Computed values

crystal, space group, case, method, remark, result, experimental value
GeSe2, "R-3m, #166", temperature: 300, HSE06+D3, -, "4-phonon scattering normalised by total scattering for heat-transporting modes at 300 K (phonon Boltzmann equation, HSE06 hybrid DFT) 4.5 %; MFP below which phonons contribute 50% of κ_lat at 300 K (HSE06, BTE) 15.8 nm", -
(10-12) V2CAs MAX phase surface, -, -, r2SCAN, -, vacuum work function 3.7 eV, -
(100) ordered Ta0.5Nb0.5CuAl surface, "Amm2, #38", -, r2SCAN, -, E_surf 2.3 J/m2, -
Ni2CrSe4, Imma, -, r2SCAN, -, bulk modulus K 73 GPa, -
ordered AgIn0.5Al0.5Te2, "I-4, #82", -, r2SCAN+rVV10, -, "κL along a at 300 K (BTE, r2SCAN) 1.48 W m⁻¹ K⁻¹; κL along b at 300 K (r2SCAN, phonon BTE) 1.48 W m⁻¹ K⁻¹; phonon thermal conductivity along the c axis at 300 K from r2SCAN Boltzmann transport calculations 1.38 W m⁻¹ K⁻¹; mean free path above which phonons carry half of the heat at 300 K (Boltzmann transport, r²SCAN) 79.9 nm; r2SCAN-BTE orientationally averaged lattice thermal conductivity at 300 K in the isotopically pure limit 1.45 W m⁻¹ K⁻¹; τ_4ph⁻¹/τ_tot⁻¹ for heat-carrying modes (r2SCAN-BTE, T = 300 K) 29.0 %", -
C36 ZrFe2, "P6_3/mmc, #194", -, r2SCAN, -, magnetic moment 1.2 μ_B/atom, "ZrFe2 (cubic Laves, Fd-3m): saturation moment per atom 1.04 μB (polycrystal, 4.2 K, saturation magnetization)"
ordered Mg0.75Cd0.125Zn0.125O, "P4/mmm, #123", -, r2SCAN, -, "κL along a at 300 K (BTE, r2SCAN) 11.66 W m⁻¹ K⁻¹; κL along b at 300 K (r2SCAN, phonon BTE) 11.66 W m⁻¹ K⁻¹; phonon thermal conductivity along the c axis at 300 K from r2SCAN Boltzmann transport calculations 10.71 W m⁻¹ K⁻¹; mean free path above which phonons carry half of the heat at 300 K (Boltzmann transport, r²SCAN) 63.3 nm; r2SCAN-BTE orientationally averaged lattice thermal conductivity at 300 K in the isotopically pure limit 11.58 W m⁻¹ K⁻¹; τ_4ph⁻¹/τ_tot⁻¹ for heat-carrying modes (r2SCAN-BTE, T = 300 K) 7.4 %", -
GeSeS, "I2_12_12_1, #24", "temperature: 900, bands: hse06, carriers: holes, doping: 19", strained cells' stresses (r2SCAN+rVV10), -, longitudinal elastic modulus (AMSET input) 46 GPa, -
TbBiSe3, "R3m, #160", -, HSE06, 4f levels left out, calculated Eg 1.7 eV, -
MgO, Fm-3m, -, HSE06, -, BTE-calculated κ_latt in the direction of easiest heat flow at 300 K (DFT-HSE06) 54.28 W m⁻¹ K⁻¹, -
BaZn2O3, "Immm, #71", -, a fit to the RPA's screening (on r2SCAN's bands), -, inverse screening length 1.43 Å⁻¹, -
LiTlS, "P4/nmm, #129", -, r2SCAN+rVV10, -, calculated density 6.29 g/cc; atomisation energy per atom 3.27 eV/atom, -